First-principles data

When a freestanding Hf0.5Zr0.5O2 membrane with (001) faces and 6 cation layers, derived from the monoclinic P21/c polymorph (Hf and Zr in alternate planes, 2×1 cell, bare, doped with 1 Mg for Hf and 1 O vacancy per 53 Å² cell, dopants in the outermost cation layer at the face with the lower vacuum level before doping) is calculated with LDA on r2SCAN+rVV10 geometries (remark: the same calculation in r2SCAN+rVV10 missed its lab check), the segregation energy relative to the film midplane, with E_seg < 0 meaning segregation is favourable is -1.745 eV per Mg.
We ran PBEsol on r2SCAN+rVV10 geometries on an isolated slab with 6 metal-atom layers built from bulk ferroelectric Pca21 HfO2 in the (100) orientation (polar c direction, nothing adsorbed, each 51 Å² 1×2 cell with 1 O vacancy and 1 Mg in place of Hf, Mg in the second cation plane from the top) (remark: the same calculation in r2SCAN+rVV10 missed its lab check; the doped film is only metastable with the dopants in the middle; includes a rearrangement of a face with the dopants in the middle) and found that its segregation energy relative to the film midplane, with E_seg < 0 meaning segregation is favourable is -0.639 eV per Mg.